Computed values

The (0 1 0) surface plane of Sc₂AgGa₂ in C2/m (6.3 Å slab) was studied in rMS-RPBEl, where its theoretical band-gap energy equals 0.00 eV.
The (1 0 0) surface plane of EuAu₂Ge₂ in I4/mmm (6.6 Å slab) was studied in r²SCAN, where its vacuum work function equals 4.22 eV.
Pb₂SnSe₃ in C2/m was studied in PET-OMAD-S (machine-learned potential), where its volume equals 27.7 Å³ per atom.
Within r2SCAN+SOC, Pt_Pd in B19 TiPd (substituted fraction x = 1/16) is found to have a density of electronic states g(E) within roughly 0.4 eV on either side of the Fermi level of 1.058 states/eV per atom.
Within HSE06, the (101̄0) surface plane of Ti₂Al in P6̄2m (13.0 Å slab) is found to have a density of electronic states g(E) within roughly 0.2 eV on either side of the Fermi level of 0.346 states/eV per atom.
Within SevenNet-0 (machine-learned potential), neutral Va_Y in Sr₃Mg₄Y in P4/mmm (relative to the pure elements, supercell of 32 atoms) is found to have an E_f of 0.92 eV.
Neutral Va_In (site 2 of 4) in In₂GaP₂As in Pm (relative to the pure elements, supercell of 24 atoms) was studied in PBEsol, where its E_f equals 3.78 eV.
Neutral Va_S (site 1 of 3) in Zr₂TiS₆ in P3̄m1 (relative to the pure elements, supercell of 36 atoms) was studied in SevenNet-0+D3(BJ) (machine-learned potential), where its E_f equals 2.05 eV.
Neutral Baᵢ in Ba₂Sr₆Au in Fm3̄m (relative to the pure elements, supercell of 36 atoms) was studied in r2SCAN+D4, where its E_f equals 1.64 eV.
Within LMBJ, LiCu₂TaSe₄ in P4̄2m is found to have an electron effective mass of 1.13 m_e.
The (101̄0) surface plane of ScNiSn in P6̄2m (12.3 Å slab) was studied in r2SCAN+rVV10, where its theoretical band-gap energy equals 0.00 eV.
1T-VSe₂ was studied in r2SCAN+D3(BJ), where its density of electronic states g(E) within roughly 0.4 eV on either side of the Fermi level equals 0.587 states/eV per atom, its electron spin polarization in an energy window around EF equals 79.42 % and its maximum local spin moment equals 1.371 μB.